Calculated properties

vacuum-separated ZrO₂ (010) slab containing 2 cation layers and constructed from the monoclinic structure (space group P21/c), clean surface | PBEsol on r²SCAN+rVV10 geometries (remark: not checked against measurements; it may have no barrier to the lower form; only metastable) | surface formation energy (mean of both faces) 2.0 J/m2 | relative energy with the bulk monoclinic (P21/c) phase set to zero 1658.5 meV per cation | absolute vacuum-level difference between the two surfaces 0.07 eV
vacuum-separated HfO₂ (001) slab containing 8 cation layers and constructed from the monoclinic structure (space group P21/c), clean surface | r²SCAN+rVV10 (remark: not checked against measurements) | surface formation energy (mean of both faces) 2.0 J/m2 | relative energy with the bulk monoclinic (P21/c) phase set to zero 419.4 meV per cation | absolute vacuum-level difference between the two surfaces 0.01 eV
a free-standing (100) film of 6 cation layers cut from monoclinic (P21/c) Hf0.5Zr0.5O2, Hf and Zr in alternate planes, in-plane lattice relaxed, with areas as cut, bare | r²SCAN on r²SCAN+rVV10 geometries (remark: not checked against measurements) | surface formation energy (mean of both faces) 1.8 J/m2 | relative energy with the bulk monoclinic (P21/c) phase set to zero 522.5 meV per cation | absolute vacuum-level difference between the two surfaces 0.00 eV